Computed values

According to r²SCAN, LaIn(BO₃)₂ [R-3c, No. 167] has a computed energy gap of 4.66 eV.
According to r²SCAN, KP2N3F2 [P31m] has a net magnetization of 0.00 μB per atom.
At the r²SCAN level, Hf₂Os₃Si [P6₃/mmc, No. 194] shows a crystallographic density Dx of 16.55 g cm⁻³, an energy relative to the most stable decomposition products of 165 meV/atom, an atomisation energy per atom of 7.50 eV atom⁻¹ and a DOS(EF) of 0.91 per eV per atom.
According to r²SCAN, SrHg₂Tl [Fm-3m, No. 225] has a crystallographic density Dx of 10.37 g cm⁻³, an atomisation energy per atom of 1.62 eV atom⁻¹ and a DOS(EF) of 0.51 per eV per atom.
At the r²SCAN level, Ti₂B₂C [P6₃/mmc, No. 194] shows a crystallographic density Dx of 4.67 g cm⁻³, an energy relative to the most stable decomposition products of 16 meV/atom, an atomisation energy per atom of 6.92 eV atom⁻¹ and a DOS(EF) of 0.11 per eV per atom.
According to r2SCAN+U, KTlFe₂O₄ [R-3, No. 148] has a computed energy gap of 3.14 eV.
At the r2SCAN+U level, MnInGaO₄ [R3m, No. 160] shows an average volume per atom of 12.1 Å³/atom.
At the HSE06+D3 level, PdPtBr4 [C2/c] shows a formation energy of -0.35 eV atom⁻¹.
At the r²SCAN level, Y₆Se₉S₂ [Pm, No. 6] shows a crystallographic density Dx of 5.49 g cm⁻³, an energy relative to the most stable decomposition products of 57 meV/atom and an atomisation energy per atom of 5.06 eV atom⁻¹.
According to GGA-PBE, RbNdBeO₃ [P6₃/mmc, No. 194] (compare: mixture) (remark: 4f levels left out) has a V_atom (PBE) of 16.09 Å³/atom and a formation energy (DFT-PBE) of -2.523 eV atom⁻¹.
According to r2SCAN+rVV10, Cs₂HgSnS₄ [Fddd, No. 70] has a net magnetization of 0.00 μB per atom.
According to HSE, NaTl₃Se₄ [I422, No. 97] has a computed energy gap of 1.68 eV.
According to r²SCAN, Rb₃Au₃Bi₂ [R-3m, No. 166] has a crystallographic density Dx of 7.60 g cm⁻³ and an energy relative to the most stable decomposition products of -35 meV/atom.
According to HSEsol, WI₂Cl₄ [Cm, No. 8] has a computed Eg^dir of 1.27 eV, a crystallographic density Dx of 4.32 g cm⁻³ and an energy relative to the most stable decomposition products of 83 meV/atom.
At the r2SCAN+U level, NiFeO(SO4) [C2/c] shows a net magnetization of 0.00 μB per atom.
At the r2SCAN+U level, VO₂ [Imma, No. 74] shows a computed energy gap of 0.00 eV. Experimentally, VO2 (phase not stated) has a band gap of 0.6 eV (approximate value).
At the r2SCAN+U level, Cs₃MnF₆ [I4/mmm, No. 139] (remark: the magnetic order is undecided) shows a net magnetization of 0.40 μB per atom.
At the HSE level, Ra₂SrMoO₆ [R-3, No. 148] shows a formation energy of -2.58 eV atom⁻¹.
According to GGA-PBE, Li₅La₂Ni₂N₄ [I4/mmm, No. 139] has a crystallographic density Dx of 4.10 g cm⁻³, an energy relative to the most stable decomposition products of -33 meV/atom, an atomisation energy per atom of 4.28 eV atom⁻¹ and a DOS(EF) of 0.44 per eV per atom.
At the GGA-PBEsol level, Cs3CuRhO5 [C2/m] shows a formation energy of -1.07 eV atom⁻¹.
According to r²SCAN, La₂C₂Sb [C2/m, No. 12] has a net magnetization of 0.00 μB per atom.
According to r²SCAN, Ni₂SbP₃ [Pc, No. 7] has a crystallographic density Dx of 5.39 g cm⁻³, an energy relative to the most stable decomposition products of 154 meV/atom and an atomisation energy per atom of 3.89 eV atom⁻¹.
At the r2SCAN+U level, Ni₃I₂O₁₂ [P-3, No. 147] shows a net magnetization of 0.00 μB per atom.
At the PBEsol+DMFT at 600 K, paramagnetic level, Cs2PbCrCl6 [P4/mnc] shows a largest equal-time local moment along one axis in DMFT of 3.98 Bohr magnetons and a largest long-time local moment (z component, paramagnetic DMFT) of 3.9 Bohr magnetons.